Simulation summary

## CaBaZr2O6 (calcium barium zirconium oxide) (space group #99)
LDA results
E − E(P4/mmm): -7.05 meV atom⁻¹